DFT results

r²SCAN+rVV10 gives the hydroxylated (111) surface of bixbyite In2O3 with 3.4 bridging OH groups per nm², following adsorption of 4.5 HF per nm² (1.78 nm² slab cell) (remark: a rebuilt layer, which a real surface needn't reach; from a provisional projection) a mean F-In ICOHP (added F bonded to 1 In) of -4.19 eV and a mean F-In bond order ICOBI (added F bonded to 1 In) of 0.41.